{"formula": "W(CO)6 adsorbed on bare bixbyite Y2O3(111)", "case": "coverage 0.52 per nm², intact", "xc": "r2SCAN+rVV10", "shortest bond length between an O atom of the adsorbate and an Y atom of the surface [Å]": 2.37, "shortest bond length between an C atom of the adsorbate and an O atom of the surface [Å]": 1.35, "largest change in W-C bond length on adsorption [Å]": 0.203, "largest change in C-O bond length on adsorption [Å]": 0.110}